{"formula": "alpha-quartz silica", "case": "F–Sn complex (F_O–Sn_Si), charge 0, spin 1/2, about C1 symmetry, nucleus: F with 1 Si at 1.58 Å, part of the defect, 2.9 Å from the atom with the most spin", "xc": "HSE", "remark": "in a test radical the isotropic part was over 25% off the all-electron value", "isotropic ¹⁹F hyperfine coupling constant [MHz]": 4.60, "anisotropic ¹⁹F hyperfine constant b (A∥ = a + 2b) [MHz]": 1.14}
{"formula": "monoclinic hafnium oxide", "case": "C–F complex (C_O–F_O), charge 0, spin 1/2, on the O site with 4 Hf at a mean 2.20 Å and the O site with 3 Hf at a mean 2.08 Å, about C1 symmetry, nucleus: F with 3 Hf at 2.10 to 2.34 Å, part of the defect, 2.63 Å from the atom with the most spin", "xc": "HSE", "remark": "this charge is never the stable one; in a test radical the isotropic part was over 25% off the all-electron value", "isotropic ¹⁹F hyperfine coupling constant [MHz]": -7.46, "anisotropic ¹⁹F hyperfine constant b (A∥ = a + 2b) [MHz]": 5.14}
{"formula": "bixbyite In2O3", "sg": "Ia-3", "case": "interstitial F next to interstitial F, charge -1, spin 1/2, about C1 symmetry, nucleus: F with 3 In at 2.19 to 2.26 Å and 3 O at 2.45 to 2.48 Å, part of the defect, 5.3 Å from the atom with the most spin", "xc": "r²SCAN on HSE06 geometries", "remark": "in a test radical the isotropic part was over 25% off the all-electron value", "isotropic ¹⁹F hyperfine coupling constant [MHz]": 0.48, "anisotropic ¹⁹F hyperfine constant b (A∥ = a + 2b) [MHz]": 2.50}
{"formula": "diamond cubic silicon", "case": "vacancy–F complex (V_Si–F_i), charge -1, spin 1, about C3v symmetry, nucleus: F with 1 Si at 1.63 Å, part of the defect, 2.82 Å from the atom with the most spin", "xc": "HSE", "remark": "rough, as it's sensitive to the k-mesh; in a test radical the isotropic part was over 25% off the all-electron value", "isotropic ¹⁹F hyperfine coupling constant [MHz]": -1.88, "anisotropic ¹⁹F hyperfine constant b (A∥ = a + 2b) [MHz]": -7.22}
{"formula": "4H-silicon carbide", "case": "F–F complex (F_C–F_i), 4H polytype, charge +1, spin 1/2, on the quasi-cubic site of C, about C1 symmetry, nucleus: F with 2 Si at 1.76 to 1.80 Å, part of the defect, 2.95 Å from the atom with the most spin", "xc": "r²SCAN on HSE06 geometries", "remark": "probably depends on the cell's size; in a test radical the isotropic part was over 25% off the all-electron value", "isotropic ¹⁹F hyperfine coupling constant [MHz]": 842, "anisotropic ¹⁹F hyperfine constant b (A∥ = a + 2b) [MHz]": -7.33}
{"formula": "wurtzite GaN", "sg": "P63mc", "case": "P on N's site next to interstitial F, charge 0, spin 1/2, about Cs symmetry, nucleus: F with 1 P at 2.07 Å, 3 Ga at 2.08 to 2.11 Å and 2 N at 2.36 Å, part of the defect, 2.07 Å from the atom with the most spin", "xc": "r²SCAN on HSE06 geometries", "remark": "this charge is never the stable one; in a test radical the isotropic part was over 25% off the all-electron value", "isotropic ¹⁹F hyperfine coupling constant [MHz]": 583, "anisotropic ¹⁹F hyperfine constant b (A∥ = a + 2b) [MHz]": 252}
{"formula": "InGaZnO4", "sg": "P2/m", "case": "interstitial F, Ga and Zn ordered in rows, charge 0, spin 1/2, about Cs symmetry, nucleus: F with 2 Zn at 1.93 Å and 1 Ga at 2.03 Å, part of the defect, 2.31 Å from the atom with the most spin", "xc": "HSE", "remark": "in a test radical the isotropic part was over 25% off the all-electron value", "isotropic ¹⁹F hyperfine coupling constant [MHz]": 94.0, "anisotropic ¹⁹F hyperfine constant b (A∥ = a + 2b) [MHz]": 57.7}
{"formula": "HfZrO4", "sg": "Pc", "case": "F on O's site, polar orthorhombic phase, Hf and Zr in alternate (001) planes, charge 0, spin 1/2, on the O site with 1 Hf and 2 Zr at a mean 2.11 Å, about C1 symmetry, nucleus: F with 2 Zr at 2.20 to 2.30 Å, 1 Hf at 2.23 Å and 1 O at 2.47 Å, part of the defect, 2.2 Å from the atom with the most spin", "xc": "HSE", "remark": "in a test radical the isotropic part was over 25% off the all-electron value", "isotropic ¹⁹F hyperfine coupling constant [MHz]": -3.77, "anisotropic ¹⁹F hyperfine constant b (A∥ = a + 2b) [MHz]": 7.60}
{"formula": "disilicon dinitride oxide (Si2N2O)", "sg": "Cmc2_1, No. 36", "case": "F–vacancy complex (F_O–V_N), charge -1, spin 1/2, about C1 symmetry, nucleus: F with 1 Si at 1.68 Å, part of the defect, 1.68 Å from the atom with the most spin", "xc": "PBEsol on HSE06 geometries", "remark": "in a test radical the isotropic part was over 25% off the all-electron value", "isotropic ¹⁹F hyperfine coupling constant [MHz]": 95.1, "anisotropic ¹⁹F hyperfine constant b (A∥ = a + 2b) [MHz]": 23.2}